Computed values

hexagonal NiZr5Sb3 in P63/mcm, r2SCAN structure by LAK => a-axis ρ₀λ figure of merit in the constant-mean-free-path approximation 32.4 ×10⁻¹⁶ Ω m², resistivity–mean free path product for transport along c, constant-λ approximation 10.1 ×10⁻¹⁶ Ω m², ρλ product (constant mean free path, from the direction-averaged conductivity) 18.7 ×10⁻¹⁶ Ω m²
cubic silicon carbide in F-43m, Si on C's site at the intrinsic stacking fault on (111), charge 0 by r2SCAN (VASP) (remark: not checked against measurements) => ΔE_seg (site adjacent to the fault plane, nearest position, negative = segregation favored) -0.014 eV, E_seg at the most stable site near the fault, negative for binding -0.023 eV, change in the fault energy per 1% of sites (of the C sites, estimated for a dilute random solution) 2.3 mJ/m²
monoclinic hafnia, substitutional Sc on the Hf site (ScHf), with the pure elements as reservoirs by r2SCAN with HSE06 band edges (remark: not checked against measurements) => formation energy with the Fermi level at midgap 0.84 eV, most stable charge state with the Fermi level at midgap -1 e
BCl3* → BCl2* + Cl* on Mo(321) already carrying 23.4 × 10¹⁴ B adatoms/cm², 1.11 nm² cell by rev-vdW-DF2 (remark: not checked against measurements; the surface itself rearranges; the layer rearranges into a lower form than its reference; an adsorbed state may be short-lived; the layer has a lower arrangement that the search missed) => ΔE of reaction with adsorbates at infinite separation -0.32 eV
isolated system of one neutral tellurium atom and one neutral osmium atom, lowest electronic state found by scalar-relativistic r2SCAN => highest occupied molecular orbital energy at a separation of 0.9 Å -4.90 eV, highest occupied molecular orbital energy at a separation of 1 Å -5.19 eV, highest occupied molecular orbital energy at a separation of 1.1 Å -5.00 eV, highest occupied molecular orbital energy at a separation of 1.2 Å -4.74 eV, highest occupied molecular orbital energy at a separation of 1.3 Å -4.25 eV, highest occupied molecular orbital energy at a separation of 1.4 Å -4.56 eV
e + ZrOCl2 → O + ZrCl2+ + 2e (dissociative ionization, gas phase) by CCSD(T)//ωB97X-D3(BJ) (remark: not checked against measurements) => thermochemical onset at 0 K 14.97 eV
180° wall between polar domains on the (10-10) plane of wurtzite BeO, the zigzag inversion boundary IDB* by r2SCAN+rVV10 (remark: this method missed its lab check) => excess length normal to the domain wall 2 pm
a free-standing (10-10) film of 6 cation layers cut from wurtzite (P63mc) GaN, 2×1 cell, with 5 H2O taken up on each face per 33 Å² cell by one-shot HSE06 on r2SCAN+rVV10 orbitals and geometries (remark: the same calculation in r2SCAN+rVV10 missed its lab check) => surface energy γ (mean of both faces, relative to the crystal and free H2O at 0 K) -1.26 J/m², ΔE per adsorbed H2O with respect to the clean film (negative when adsorption is favored) -1.258 eV
CCHCHCCHC* → CCHCHC* + CHC* on Rh(111) precovered with 3.0 I atoms/nm², 1.01 nm² cell by harmonic transition-state theory on rev-vdW-DF2 (remark: this method missed its lab check on clean surfaces' barriers) => lg(k_fwd/s⁻¹) at 200 °C -2.5, lg(k_fwd/s⁻¹) at 300 °C 0.3, lg(k_fwd/s⁻¹) at 400 °C 2.2, log10 of the reverse rate constant in s⁻¹ at 300 °C, per site at unit coverages 0.3
cubic boron nitride in F-43m, shifted antiphase boundary on (110), after sliding sideways from the ideal structure by r²SCAN (remark: not checked against measurements) => fault energy per unit area 3022 mJ/m²
non-crystalline In2O3, In atom (bonded to 6 O; 2.79 Å from the defect) at interstitial H (charge -1; as a hydroxyl; nearest metals In at 2.6 Å, In at 2.7 Å, In at 2.8 Å, In at 2.9 Å and In at 2.9 Å) by HSE06 on r2SCAN geometries (remark: such values missed their lab check, which had only other elements; a learned potential made the glass; it may ionize in a larger cell; metals trap two of the electrons, and in HSE06 such forms are almost never as stable as charge +1; includes a lasting rearrangement of the glass) => ¹¹⁵In quadrupolar coupling constant C_Q 188 MHz
Cl diffusion along the Σ3 (111)[1-10] symmetric tilt grain boundary in bcc W by r²SCAN (remark: this method missed its lab check) => ΔE_seg (reference: most stable solute site in bulk W, negative = segregation favored) -2.49 eV